Computed values

r²SCAN predicts that 3C-SiC (space group F-43m) with 1.56% of the Si atoms replaced by Bi (7.6×10²⁰ cm⁻³) (neutral dopants in a periodic supercell, undoped r2SCAN lattice parameters, without SOC) (remark: not checked against measurements) has a number of free electrons per dopant of 1.
LAK on r2SCAN geometries predicts that 4H-SiC (space group P6₃mc) in which Sb replaces 2.78% of the C atoms (1.3×10²¹ cm⁻³) (neutral dopants periodically arranged on hexagonal sites (4 Si neighbors, symmetry 3m), undoped lattice constants from r2SCAN, SOC omitted) (remark: not checked against measurements; another form is close in energy, and other methods may prefer it) has a number of free electrons per dopant of 1.